First-principles data

At the PBEsol+SOC level, the (100) surface of tetragonal Au<sub>2</sub>Zn<sub>2</sub>In [P4/mbm, #127] (7.8 Å thick film) shows a surface formation energy of 0.85 J m-2.
According to PET-MAD-S 1.6 (machine-learned potential), monoclinic La<sub>3</sub>YO<sub>6</sub> [Cm, #8] has an average volume per atom of 15.6 Å³ per atom.
According to DFT-PBEsol, cubic Li<sub>3</sub>AgF<sub>4</sub> [Pm-3m, #221] (remark: doubtful: the cell and its end members may not have kept one structure) has a ΔE<sub>mix</sub> vs. Fm-3m LiF and Fm-3m AgF of 203.9 meV atom⁻¹.
According to DFT (r2SCAN), tetragonal CaCu<sub>4</sub>Zn<sub>4</sub> [I4/m, #87] has an electronic DOS in a window of about ±0.2 eV centered on the Fermi energy of 0.351 states/eV per atom.
According to r²SCAN+rVV10, Zr6CoAs2 [P31m] has an electronic DOS in a window of about ±0.4 eV centered on the Fermi energy of 0.790 states/eV per atom.
According to r²SCAN+rVV10, the (100) surface of PbClI [P4/nmm] (14.2 Å film) has a valence band maximum below the vacuum level of 6.60 eV.
At the DFT-PBEsol level, a Na-on-Zr substitution (NaZr) in tetragonal ZrTiIr<sub>2</sub>Co<sub>2</sub>Zn<sub>2</sub> [P-4m2, #115] (site fraction 1/4) shows a substitution energy E<sub>sub</sub> of 4.16 eV.
According to DFT-PBEsol, a Co-on-Pd substitution (CoPd) in tetragonal SrPdAgGe<sub>2</sub> [I-4m2, #119] (site fraction 1/5) has an electronic DOS in a window of about ±0.4 eV centered on the Fermi energy of 0.501 states/eV per atom, a spin polarization near the Fermi level of -4.27 %, a net spin magnetization integrated over the cell of 0.514 Bohr magnetons and a maximum local spin moment of 0.563 Bohr magnetons.
At the DFT-PBEsol level, a neutral Si vacancy defect (VSi) in tetragonal nickel disilicide [I4/mmm, #139] (24-atom supercell at -0.75% (001) epitaxial strain) shows an electronic DOS in a window of about ±0.4 eV centered on the Fermi energy of 0.272 states/eV per atom.
According to DFT (r2SCAN), orthorhombic Ce<sub>2</sub>CuPtIn [Pmc2<sub>1</sub>, #26] has a ΔE<sub>mix</sub> vs. P4/mbm Ce<sub>2</sub>Pt<sub>2</sub>In and P4/mbm Ce<sub>2</sub>Cu<sub>2</sub>In of -23.26 meV atom⁻¹.
According to DFT (r2SCAN), a Ti-on-Al substitution (TiAl) (site 1 of 2) in orthorhombic In<sub>4</sub>Al<sub>2</sub>P<sub>5</sub>As [Pmm2, #25] (site fraction 1/4) has a substitution energy E<sub>sub</sub> of 0.55 eV.
At the hybrid DFT (HSE06) level, Sn substituting for Si (site 2 of 2) in WTiSi2C4 [P3m1] (25% Sn) shows an electronic DOS in a window of about ±0.4 eV centered on the Fermi energy of 0.222 states/eV per atom.
At the DFT-PBEsol level, a Zr-on-Hf substitution (ZrHf) in tetragonal HfPd<sub>2</sub>Ag [P4/mmm, #123] (site fraction 1/8) shows an electronic DOS in a window of about ±0.4 eV centered on the Fermi energy of 0.354 states/eV per atom.
At the DFT-PBEsol level, the (010) surface of monoclinic Ni<sub>3</sub>Sb<sub>2</sub>As<sub>2</sub> [P2<sub>1</sub>/c, #14] (15.9 Å thick film) shows a surface formation energy of 0.96 J m-2.
At the SevenNet-0 (machine-learned potential) level, monoclinic Sc<sub>4</sub>GeO<sub>8</sub> [C2/m, #12] shows an average volume per atom of 12.3 Å³ per atom.
According to DFT (r2SCAN), the (110) surface of cubic Sc<sub>2</sub>PdAg [Fm-3m, #225] (7.0 Å thick film) has a surface formation energy of 1.23 J m-2.
At the DFT-PBEsol level, TaNb4Ge3 [I4/mcm] shows a bulk modulus B<sub>0</sub> of 197 GPa.
According to DFT-PBEsol, trigonal CsRb<sub>2</sub>Na<sub>15</sub>As<sub>6</sub> [P31m, #157] has a formation energy per atom of -0.36 eV per atom.
At the hybrid DFT (HSE06) level, tetragonal CaRh<sub>2</sub>GaGe [I4mm, #107] shows a calculated band gap of 0.00 eV.
According to DFT-PBEsol, orthorhombic Mn<sub>6</sub>Co<sub>5</sub>Pt [Immm, #71] has a formation energy per atom of 0.00 eV per atom.
At the r²SCAN+rVV10+SOC level, the (010) surface of monoclinic GaAl<sub>2</sub>N<sub>3</sub> [Cc, #9] (14.1 Å thick film) shows a valence band maximum below the vacuum level of 5.98 eV.
At the hybrid DFT (HSE06) level, the (100) surface of In8Sn3 [C2/m] (5.1 Å film) shows an electronic DOS in a window of about ±0.2 eV centered on the Fermi energy of 0.468 states/eV per atom.
According to HISS, the (100) surface of tetragonal SrMgIn<sub>3</sub> [I-4m2, #119] (7.0 Å thick film) has a work function φ of 3.78 eV.
According to DFT (r2SCAN), a neutral N interstitial in Pt6AgSn [P4/mmm] (32-atom cell) has an electronic DOS in a window of about ±0.4 eV centered on the Fermi energy of 0.673 states/eV per atom.
At the DFT (r2SCAN) level, Fe2Sb3 [R-3c] shows a calculated band gap of 0.00 eV.
According to DFT (r2SCAN), a Cd-on-Ca substitution (CdCa) in rhombohedral CaScS<sub>2</sub> [R-3m, #166] (site fraction 1/7) has a substitution energy E<sub>sub</sub> of 3.72 eV.
According to MACE-MPA-0 (machine-learned potential), orthorhombic Y<sub>3</sub>LuN<sub>2</sub>Bi<sub>2</sub> [Imma, #74] has a v<sub>t</sub> (polycrystal) of 1.996 km s⁻¹ and a Debye temperature derived from elastic moduli of 233.5 K.
At the N12 level, orthorhombic Ta<sub>2</sub>RuNi<sub>5</sub> [Cmmm, #65] shows an electronic DOS in a window of about ±0.4 eV centered on the Fermi energy of 0.620 states/eV per atom.
At the DFT-PBEsol level, an Au-on-In substitution (AuIn) in D019 Ti<sub>3</sub>In (site fraction 1/6) shows a substitution energy E<sub>sub</sub> of -0.03 eV.
At the DFT (r2SCAN) level, tetragonal Pt<sub>5</sub>Ag [P4/mmm, #123] shows a lattice parameter along the a axis of 2.781 Å, a unit cell dimension c of 12.09 Å, a density of 19.25 g/cm³, a mean NN distance of 2.780 Å and a shortest interatomic contact of 2.779 Å.
At the DFT-PBEsol level, Sc2Zr2N3 [C2/m] shows an average volume per atom of 13.2 Å³ per atom.
According to DFT-PBEsol, the (100) surface of orthorhombic Cu<sub>2</sub>SiSSe<sub>2</sub> [Cmc2<sub>1</sub>, #36] (11.4 Å thick film) has a surface formation energy of 0.17 J m-2.